Calculated properties

Q: What does DFT-HSE06 give for Ca on Al's site next to Zn on Al's site in wurtzite AlN [P63mc] (charge 0, spin 1, about C1 symmetry, nucleus: Al with 4 N at 1.86 to 1.89 Å, 3.99 Å from the atom with the most spin) (remark: the isotropic part lacks core polarization)?
A: The principal ²⁷Al hyperfine coupling of smallest magnitude is -12.9 MHz, the principal ²⁷Al hyperfine coupling of second-largest magnitude is -13.8 MHz and the largest-magnitude principal value of the ²⁷Al hyperfine tensor is -14.1 MHz.